## KYCu2O4 in P4/mmm
HSE06 hybrid DFT results
largest sphere-integrated Cu moment magnitude: 0.65 Bohr magnetons

## Cs5PdAs2 in P63/mmc
HSE06 hybrid DFT results
largest sphere-integrated Pd moment magnitude: 0.26 Bohr magnetons
largest sphere-integrated As moment magnitude: 0.14 Bohr magnetons

## K5Np3O12 in P-62m
HSE06 hybrid DFT results
largest sphere-integrated Np moment magnitude: 0.61 Bohr magnetons

## PbY6O12 in P-1
HSE06 hybrid DFT results
largest sphere-integrated O moment magnitude: 0.46 Bohr magnetons

## MnGaF5 in C2/c
HSE06 hybrid DFT results
largest sphere-integrated Mn moment magnitude: 4.21 Bohr magnetons

## Bi2PtIrO8 in P2/m
HSE06 hybrid DFT results
largest sphere-integrated Ir moment magnitude: 0.72 Bohr magnetons
largest sphere-integrated O moment magnitude: 0.11 Bohr magnetons

## Na3FeIn2O6 in C2/m
HSE06 hybrid DFT results
largest sphere-integrated Fe moment magnitude: 4.09 Bohr magnetons

## ZnVO3 in Pnma
HSE06 hybrid DFT results
largest sphere-integrated V moment magnitude: 0.79 Bohr magnetons